Calculated properties

Formula	Space group	Method	Remark	Result
La3Ni4Cu2	C2/m	r²SCAN	-	Bader partial charge averaged over La sites 1.23 e; Bader partial charge averaged over Ni sites -0.68 e; Bader partial charge averaged over Cu sites -0.48 e
Cs1 P1 Se4 Sr1	P2_1/m	r2SCAN+rVV10	-	computed bandgap energy 1.90 eV
Co1 Fr1 K2 O2	I4/mmm	r²SCAN	-	VB1–VB2 splitting in the spin channel of the VBM 0.00 eV
Ca2AgFeO3Se	P4/nmm	r2SCAN shifted to the HSE06 gap	-	computed optical absorption onset relative to Eg 0.17 eV; threshold energy for direct absorption of 10 per micrometer 2.82 eV; direct-transition absorption coefficient α(589 nm) 0.00 per μm; maximum theoretical PV efficiency for a 0.5-micrometer-thick absorber (direct absorption only) 13.3 %
KMg4Sb3	P4/mmm	HSE	-	computed smallest direct band-gap energy Eg,dir 1.53 eV; computed Eg^SOC 1.10 eV; computed smallest direct gap including spin–orbit coupling (SOC) 1.38 eV
Bi5 Ti1 Y3	P6_3/mcm	r2SCAN+rVV10	-	DOS(EF) (with SOC) 0.36 per eV per atom
Au4 Ni1 Zn2	I4/mmm	r²SCAN	-	average interband ε₂ between 800 and 2500 nm 67
Cl9 Cu2 K3 Pu1	C2/m	r2SCAN+rVV10	-	μ0M 0.12 T; P(EF) 100 %
Br5 Ce1 Sc1	P2_1/m	r2SCAN+rVV10	-	avg. Bader vol. (Ce) 21.2 Å³; avg. Bader vol. (Sc) 12.0 Å³; avg. Bader vol. (Br) 33.1 Å³
Fe1 Rh6 Ta1	P4/mmm	r²SCAN	-	formation enthalpy -0.37 eV atom⁻¹
Al3 Au1 Hf3 Ni1 Rh1	P-6	r²SCAN	-	Au 5d electron count per atom (filled states) 9.4; mean energy of the filled gold 5d states measured from the Fermi level -5.93 eV; Al 3p electron count per atom (filled states) 2.5; mean energy of the filled aluminum 3p states measured from the Fermi level -3.35 eV
Br6 Cs1 Er1 Mn1	P312	r2SCAN+U+rVV10 shifted to the HSE06 gap	4f levels left out	threshold energy for direct absorption of 1 per micrometer 5.11 eV; computed optical absorption onset relative to Eg 0.20 eV; threshold energy for direct absorption of 10 per micrometer 5.69 eV; direct-transition absorption coefficient α(589 nm) 0.00 per μm; maximum theoretical PV efficiency for a 0.5-micrometer-thick absorber (direct absorption only) 0.0 %
Ba1 Ga1 La1 Se4	P2_1/m	r2SCAN + spin-orbit coupling	-	spin-splitting energy ΔE (VB) 0.00 meV; α (VB spin splitting) 0.00 eV Å; spin splitting of the conduction band 0.00 meV; conduction-band spin-splitting coefficient α 0.00 eV Å
Fe2 S1 Se3	Pm	r²SCAN	-	average electron effective mass 2.00 m_e
LiPb2US5	Cmc21	r2SCAN+rVV10	-	maximum integrated spin magnetization within an atomic sphere 1.19 μB; min E(other magnetic orders) − min E(altermagnetic orders) -5.1 meV per magnetic atom
C14H26N4	P-1	r2SCAN+rVV10	-	computed bandgap energy 2.56 eV